compound	system	functional	remark	result
cadmium telluride	chlorine incorporated on the tellurium sublattice (ClTe), charge +1, atom: Te with 4 Cd at 2.80 to 2.87 Å, 4.6 Å from the defect	PBEsol ΔSCF on r2SCAN geometries	such values missed their lab check, which had only other elements	core-level Te 3d binding-energy shift (relative to the perfect crystal) 0.29 eV
gallium arsenide	beryllium-tellurium pair (BeGa–TeAs), charge 0, atom: Te with 1 Be at 2.51 Å and 3 Ga at 2.67 Å, part of the defect	r2SCAN ΔSCF	such values missed their lab check, which had only other elements; one k-point can split like atoms by about 0.3 eV	core-level Te 3d binding-energy shift (relative to Te on As's site at charge +1) -0.34 eV; initial-state part of the Te 3d shift (relative to Te on As's site at charge +1) -0.38 eV; final-state (screening) part of the Te 3d shift (relative to Te on As's site at charge +1) 0.04 eV
gallium phosphide	tellurium-hydrogen pair (Te(P)–Hᵢ), charge 0, atom: Te with 4 Ga at 2.61 to 3.03 Å, part of the defect	PBEsol ΔSCF on r2SCAN geometries	such values missed their lab check, which had only other elements; one k-point can split like atoms by about 0.3 eV	core-level Te 3d binding-energy shift (relative to Te on P's site at charge +1) -0.63 eV
CuAu-type InGaAs₂	tellurium-zinc pair (TeAs–ZnGa), In and Ga in alternate (001) planes (the real alloy is mostly random), charge 0, atom: Te with 1 Ga at 2.69 Å, 1 Zn at 2.74 Å and 2 In at 2.82 to 2.83 Å, part of the defect	HSE06 ΔSCF on r2SCAN geometries	such values missed their lab check, which had only other elements; one k-point can split like atoms by about 0.3 eV	core-level Te 3d binding-energy shift (relative to Te on As's site at charge +1) -0.40 eV